binary-encounter-Bethe (BEB) theory on G0W0 levels//ωB97X-D3(BJ) gives gaseous GaFBr (name: bromofluorogallium) (remark: not checked against measurements) a k$_{ion}$ (Maxwellian electrons, k$_{BT}$ = 2 eV) of 2.2e-16 m³/s, a k$_{ion}$ (Maxwellian electrons, k$_{BT}$ = 3 eV) of 1.8e-15 m³/s, a k$_{ion}$ (Maxwellian electrons, k$_{BT}$ = 5 eV) of 1.2e-14 m³/s and a k$_{ion}$ (Maxwellian electrons, k$_{BT}$ = 10 eV) of 5.8e-14 m³/s.

binary-encounter-Bethe (BEB) theory on Hartree-Fock orbitals with an ωB97M-V threshold predicts that gaseous AgO (name: silver monoxide) (remark: not checked against measurements) has a k$_{ion}$ (Maxwellian electrons, k$_{BT}$ = 2 eV) of 1.9e-16 m³/s.